Computed values

Y5Se7 (space group C2/m), gap: HSE06, wavelength: 193, period: 40, width: 12, height: 150; Meep, on r2SCAN+rVV10; extinction ratio of the wire grid at 193 nm 36.7 dB; transmission of the wire grid at 193 nm 54 %
Rh6Sr5O18 (space group Im-3); r2SCAN; maximum atomic magnetic moment μ_max 0.60 μB; magnetization 0.00 T; abs(P(E_F)) 0.00 %; E(lowest non-FM order) − E(FM) -10 meV per magnetic atom
VTiCuS4 (space group Pmma); r2SCAN; calculated band gap E_g 0.00 eV
CdAsP (space group Pna21); r2SCAN; formation energy -0.15 eV atom⁻¹
indium trifluoride (InF3) (space group R-3c); rev-vdW-DF2; mass per unit volume 4.87 g/cm3; signed distance to the hull of all other phases (positive above) -804 meV per atom; vs lab value: density = 4.39 g/cm³ (hexagonal, 298 K)
Ti4CN3 (space group Cmmm); r2SCAN; average volume per atom 9.6 Å³ per atom
ZnHoAsO (space group R-3m); r2SCAN+rVV10; formation energy -2.07 eV atom⁻¹
tantalum orthoborate (TaBO4) (space group I41/amd); HSE06 with spin-orbit coupling; HSE06 band gap including spin–orbit coupling 5.25 eV; HSE06 topological band gap 0.00 eV
β-brass (ZnCu); r2SCAN with the coupling to phonons; electronic specific heat coefficient γ calculated with r2SCAN 1.44 mJ/(mol K²)
K2Ca2Si2O7 (space group P-31m); r2SCAN; average volume per atom 13.4 Å³ per atom
VAlO3 (space group R-3); Boltzmann equation in the hybrid HSE06; wave-like tunneling fraction of κ_L at 300 K from the Boltzmann transport equation with HSE06 2.08 %; average phonon linewidth as a percentage of frequency at 300 K from a BTE calculation at the HSE06 level 0.98 %
Cu2S3 (space group Fdd2), (120) surface; r2SCAN+rVV10 (remark: may be polar); specific surface energy 0.48 J m⁻²